DFT results

Task: estimate the PBEsol result for tetragonal Ba₄TiNbSn₂O₁₂ (I4/mmm, tetragonal).
Answer: volume 13.8 Å³ per atom

Task: estimate the WC result for tetragonal CsPbBr₂Cl (P4/mmm, tetragonal) (remark: doubtful: it includes the strain energy of another functional's geometry).
Answer: enthalpy of mixing ΔH_mix from the Pm3̄m end members CsPbBr₃ and CsPbCl₃ 1.169 meV atom⁻¹

Q: What does vdW-DF-cx give for a neutral Cu interstitial in Si6C5Ge (Cm) (24-atom cell)?
A: The D(E) averaged from about 0.4 eV below to about 0.4 eV above E_F is 0.122 states/eV per atom.

Q: What does PBEsol give for orthorhombic InGaAl₄P₆ (C222, orthorhombic)?
A: The formation enthalpy is -0.48 eV/atom.

Q: What does r2SCAN give for a (001)-oriented surface of β-Ga₂O₃ (C2/m, monoclinic) (16.8 Å film)?
A: The valence band maximum below the vacuum level is 7.06 eV.

Task: estimate the PBE+D3(BJ) result for P substituting for Se (site 2 of 2) in Al4TeSe2S (P3m1) (1 in 8) (remark: doubtful: the moment doesn't fit the electron count, so bands are partly filled on this k-mesh).
Answer: net magnetic moment of the simulation cell (spin only) 0.620 μ_B and largest single-site spin moment (m_max) 0.063 μ_B

Q: What does r2SCAN give for TcNi3 (Pm-3m) (remark: doubtful)?
A: The ΔE_mix vs. Fm3̄m Tc and Fm3̄m Ni is 92.73 meV atom⁻¹.

Task: estimate the LDA result for a (110)-oriented surface of tetragonal LaB₅C (P4mm, tetragonal) (5.9 Å film) (remark: doubtful: it includes the strain energy of another functional's geometry).
Answer: specific surface energy 2.48 J/m^2

Q: What does r2SCAN give for a neutral Hg-on-Mn antisite defect in cubic HgMnO₃ (Pm3̄m, cubic) (40-atom cell) (remark: doubtful)?
A: The D(E) averaged from about 0.4 eV below to about 0.4 eV above E_F is 0.206 states/eV per atom and the DOS spin polarization near E_F is 19.08 %.

Q: What does PBE give for a (001)-oriented surface of rock-salt ZrC (Fm3̄m, cubic) (11.8 Å film)?
A: The work function Φ is 4.07 eV.
When ZrC (Fm-3m) is measured, the work function is 3.8 eV.

Task: estimate the r2SCAN result for a neutral Al-on-As antisite defect in tetragonal Al₃PAs₂ (I4̄m2, tetragonal) (30-atom cell, from the pure elements).
Answer: E_f 4.30 eV

Q: What does PBE give for a substitutional Zr impurity at the Ti site in L12 TiZn₃ (Pm3̄m, cubic) (25% Zr)?
A: The D(E) averaged from about 0.4 eV below to about 0.4 eV above E_F is 0.721 states/eV per atom.

Q: What does SevenNet-0 (machine-learned potential) give for the (100) surface of tetragonal SrHfO3 (I4/mcm) (11.4 Å film)?
A: The specific surface energy is 1.15 J/m^2.

Q: What does LDA give for monoclinic ScTaO₄ (C2/c, monoclinic)?
A: The volume is 10.5 Å³ per atom.

Task: estimate the LDA result for the (100) surface of Si3GeSn2 (Imm2) (6.1 Å film, hydrogen-capped).
Answer: conduction band minimum below the vacuum level 3.64 eV

Q: What does PBEsol give for a neutral Se vacancy in a sheet of GeSSe (under -1% of biaxial strain in its plane, 36-atom cell, from the pure elements)?
A: The E_f is 0.07 eV.